## amorphous Si₃N₄ film surface with NH₂ and NH site densities of 4.3 and 4.3 nm⁻², respectively, reaction [CHO2]* + Ru(tmm)(CO)3 → [CHO2]Ru(tmm)(CO)2* + CO (Ru(tmm)(CO)3 = tricarbonyl(trimethylenemethane)ruthenium) at a full inhibitor layer of HCOOH (bound by HCOOH + NH2* → CHO2* + NH3; 4.3 per nm²), less one molecule per cell,, 10 Pa gas pressure, 1.16 nm² cell
transition-state theory on HSE06-D3(BJ)//r2SCAN+rVV10 results
remark: not checked against measurements; its edge-sharing tetrahedra may be unusually reactive; one patch of a glass that a learned potential made; the slab has a lower form; with estimated vibrations
Arrhenius activation energy Ea with the adsorbed state as initial state, T = 250 °C: 1.66 eV
log10 of the forward rate constant from the adsorbed state (s⁻¹) at 250 °C: -2.6
log10(k_rev/s⁻¹) at 250 °C: 6.9
Arrhenius desorption energy E_des of the gaseous product, T = 250 °C: 0.15 eV
log10(k_des/s⁻¹) of the gaseous product at 250 °C: 12.8
decadic logarithm of the reaction probability per incident molecule at 250 °C: -14.8

## SiOCH model surface of methylated a-SiO₂ (2.8 Si-CH₃/nm², 1.4 OH/nm²), reaction C3H9Si* + H2 → C3H10Si + H* at a full inhibitor layer of (dimethylamino)trimethylsilane (bound by SiMe3(NMe2) + H* → SiC3H9* + C2H7N; 0.7 per nm²), 10 Pa gas pressure, 1.45 nm² cell
transition-state theory on r2SCAN+rVV10 results
remark: this method missed its lab check on layers' densities and losses; one patch of a glass that a learned potential made; the slab may have a lower form
Arrhenius activation energy Ea with the adsorbed state as initial state, T = 250 °C: 2.55 eV
log₁₀ of the Arrhenius prefactor for the surface reaction starting from the adsorbed state, in s⁻¹, at 250 °C: 8.9
log10 of the forward rate constant from the adsorbed state (s⁻¹) at 250 °C: -15.7
log10(k_rev/s⁻¹) at 250 °C: -2.9
Arrhenius desorption energy E_des of the gaseous product, T = 250 °C: 0.35 eV
log10(A_des / s⁻¹) for the gaseous product at 250 °C: 15.7

## bare Ru(0001), reaction HfI4 → HfI3* + I* at a full inhibitor layer of ethanol (bound by EtOH → C2H5O* + ½ H2; 5.7 per nm²), less one molecule per cell,, 1.57 nm² cell, gas at 10 Pa
transition-state theory on r2SCAN+rVV10 results
remark: not checked against measurements; from a constrained structure, not a true saddle; the inhibitors move aside, over an unknown barrier; the rate leaves out the wait in a deeper state, so may be far too fast; the top may be a constrained point on the way into the layer; with estimated vibrations
Arrhenius activation energy Ea with the adsorbed state as initial state, T = 250 °C: 0.01 eV
log₁₀ of the Arrhenius prefactor for the surface reaction starting from the adsorbed state, in s⁻¹, at 250 °C: 12.1
log10 of the forward rate constant from the adsorbed state (s⁻¹) at 250 °C: 11.9
log10(k_rev/s⁻¹) at 250 °C: -16.8
decadic logarithm of the reaction probability per incident molecule at 250 °C: -2.3

## clean W(110) surface, reaction Hf(OtBu)4 → C16H35HfO4* + H* (by C-H scission; Hf(OtBu)4 = tetrakis(tert-butoxo)hafnium) at a full inhibitor layer of 3-hexyne (bound by hexyne → C6H9* + ½ H2; 3.4 per nm²), less one molecule per cell,, 10 Pa gas pressure, 1.48 nm² cell
transition-state theory on r2SCAN+rVV10 results
remark: not checked against measurements; an unconfirmed saddle; with estimated vibrations
Arrhenius activation energy Ea with the adsorbed state as initial state, T = 250 °C: 0.78 eV
log₁₀ of the Arrhenius prefactor for the surface reaction starting from the adsorbed state, in s⁻¹, at 250 °C: 9.7
log10 of the forward rate constant from the adsorbed state (s⁻¹) at 250 °C: 2.2
log10(k_rev/s⁻¹) at 250 °C: 3.2
decadic logarithm of the reaction probability per incident molecule at 250 °C: -9.4

## amorphous HfO₂ surface with an OH density of 6.7 nm⁻², reaction [CH3O3S]* + HfCp(NMe2)3 → NMe2* + [CH3O3S]Hf(C5H5)(NMe2)2* (HfCp(NMe2)3 = (cyclopentadienyl)tris(dimethylamido)hafnium) at a full inhibitor layer of methanesulfonic acid (bound by MeSO3H + OH* → CH3SO3* + H2O; 4.2 per nm²), 10 Pa gas pressure, 1.19 nm² cell
transition-state theory on r2SCAN+rVV10 results
remark: not checked against measurements; from a constrained structure, not a true saddle; one patch of a glass that a learned potential made; with estimated vibrations
Arrhenius activation energy Ea with the adsorbed state as initial state, T = 250 °C: 1.98 eV
log₁₀ of the Arrhenius prefactor for the surface reaction starting from the adsorbed state, in s⁻¹, at 250 °C: 8.1
log10 of the forward rate constant from the adsorbed state (s⁻¹) at 250 °C: -10.9
log10(forward TOF / s⁻¹) at 250 °C, without the back reaction: -19.6